Simulation summary

According to BEEF-vdW, a (110) film of Pd2AgGa (about 8 Å thick, with Cu for the outermost Ag) (remark: doubtful) has a density of states within about 0.2 eV of the Fermi energy of 0.329 states/eV per atom. At the HSE06 level, Pd6AgZn2 in Fmmm, orthorhombic shows a density of states within about 0.2 eV of the Fermi energy of 0.266 states/eV per atom. At the HSE06 level, a (110)-oriented film of TaNiAl2 (about 8 Å thick (on the ordered crystal's own axes), with Ga for the outermost Al) shows a density of states within about 0.2 eV of the Fermi energy of 0.394 states/eV per atom. According to HSE06, Fe5Si in Cmmm, orthorhombic has a density of states within about 0.2 eV of the Fermi energy of 0.332 states/eV per atom, a spin polarisation of the electronic states near the Fermi level of -34.83 % and a largest single-site spin moment (m_max) of 2.903 Bohr magnetons. According to EV93, the (010) Nb4W3 surface in Cm, monoclinic (6.4 Å film) has a density of states within about 0.2 eV of the Fermi energy of 1.169 states/eV per atom. According to HISS, the (10-10) Ba2SrAu6 surface in P6/mmm, hexagonal (7.1 Å film) has a density of states within about 0.2 eV of the Fermi energy of 0.258 states/eV per atom. According to WC, the (110) MoMn2Ga surface in P4/mmm, tetragonal (4.2 Å film) (remark: doubtful) has a density of states within about 0.2 eV of the Fermi energy of 0.935 states/eV per atom, a spin polarisation of the electronic states near the Fermi level of 9.58 % and a largest single-site spin moment (m_max) of 3.200 Bohr magnetons. According to PBEsol, the (101) surface of Sr3Au2Sn in P4/mmm (10.8 Å film) has a density of states within about 0.2 eV of the Fermi energy of 0.517 states/eV per atom. According to LDA, the (11-20) AgRu surface in R-3m, rhombohedral (5.4 Å film) has a density of states within about 0.2 eV of the Fermi energy of 1.516 states/eV per atom. According to PBEsol, the (100) surface of EuC2 in I4/mmm (3.8 Å film) has a density of states within about 0.2 eV of the Fermi energy of 3.062 states/eV per atom, a spin polarisation of the electronic states near the Fermi level of 96.67 % and a largest single-site spin moment (m_max) of 6.633 Bohr magnetons. At the r2SCAN level, the (101) surface of CaAuBi2 in P4/nmm (12.6 Å film) shows a density of states within about 0.2 eV of the Fermi energy of 0.357 states/eV per atom. At the EV93 level, a (110)-oriented film of Sr2Cu (about 8 Å thick, with Au for the outermost Cu) shows a density of states within about 0.2 eV of the Fermi energy of 1.040 states/eV per atom. According to PBEsol, BaCuBi in I4_1md, tetragonal has a density of states within about 0.2 eV of the Fermi energy of 0.124 states/eV per atom, a G_Hill of 25.52 GPa, a Hill Young's modulus E_H of 64.38 GPa, an elastic constant C11 of 78.98 GPa, an elastic constant C12 of 21.70 GPa and an elastic constant C13 of 27.52 GPa. At the HSE06 level, MgCoB in P4/nmm shows a density of states within about 0.2 eV of the Fermi energy of 0.150 states/eV per atom. At the HSE06 level, NbNi3 in Pmmn, orthorhombic shows a density of states within about 0.2 eV of the Fermi energy of 0.416 states/eV per atom. According to r2SCAN, the (110) TaW5 surface in C2/m, monoclinic (6.0 Å film) has a density of states within about 0.2 eV of the Fermi energy of 0.787 states/eV per atom. According to PBEsol, the (110) MgRuNiAl surface in F-43m, cubic (8.4 Å film) (remark: doubtful) has a density of states within about 0.2 eV of the Fermi energy of 0.797 states/eV per atom. At the r2SCAN level, the (100) surface of Hf2WSi2 in P4/mbm (16.5 Å film) shows a density of states within about 0.2 eV of the Fermi energy of 0.551 states/eV per atom. At the HSE06 level, the (101) MgZr5Zn4 surface in P4/mmm, tetragonal (9.7 Å film) shows a density of states within about 0.2 eV of the Fermi energy of 0.697 states/eV per atom. At the LDA level, the (100) Y3PSb2 surface in I4/mmm, tetragonal (8.4 Å film) shows a density of states within about 0.2 eV of the Fermi energy of 0.285 states/eV per atom. According to r2SCAN, a (111)-oriented film of Ag3ZnIn8 (about 11 Å thick, with Al for the outermost In) (remark: doubtful) has a density of states within about 0.2 eV of the Fermi energy of 0.336 states/eV per atom. According to r2SCAN, the (010) Ba4Ag2N surface in P2_1/m, monoclinic (3.8 Å film) (remark: doubtful: the cells may differ in a second way, such as a distortion that only some of them made, so their differences needn't come from the stated change) has a density of states within about 0.2 eV of the Fermi energy of 1.071 states/eV per atom. According to MVS, Zr3TiAs4 in P3m1, trigonal has a density of states within about 0.2 eV of the Fermi energy of 0.359 states/eV per atom. At the HSE06 level, a (100) film of NbPt3 (about 9 Å thick, with Au for the outermost Pt) shows a density of states within about 0.2 eV of the Fermi energy of 0.419 states/eV per atom.